First-principles data

## titanium niobium oxide (TiNbO4) (Cmmm)
GGA-PBE results
remark: without LO-TO splitting
highest Γ-point phonon frequency: 628 cm^-1